Computed values

Q: What does transition-state theory on r2SCAN+rVV10 give for the reaction SiH2(NEt2)2 → C8H21N2Si* + H* (by C-H scission; SiH2(NEt2)2 = bis(diethylamino)silane) at a full inhibitor layer of (dimethylamino)trimethylsilane (bound by SiMe3(NMe2) → SiC5H14N* + ½ H2; 1.9 per nm²) on bare (0001) face of ruthenium (supercell area 1.57 nm², p_gas = 10 Pa) (remark: not checked against measurements; an unconfirmed saddle; the inhibitors move aside, over an unknown barrier; with estimated vibrations)?
A: The Arrhenius activation energy of the reaction from the adsorbed state (250 °C) is 0.60 eV, the log10 of the prefactor of the reaction from the adsorbed state in s⁻¹ (250 °C) is 11.4, the log10 of the rate constant of the reaction from the adsorbed state in s⁻¹ (250 °C) is 5.7, the log10 of the reverse rate constant in s⁻¹ (250 °C) is 6.3 and the log10 of the reaction probability per collision (250 °C) is -9.1.

Q: What does ωB97X-D3(BJ) give for gaseous MoO2H2 (name: dihydridodioxomolybdenum)?
A: The Hirshfeld charge on the Mo atom is 0.85 e, the Hirshfeld charge on each O atom is -0.31 e and the Hirshfeld charge on each H atom is -0.11 e.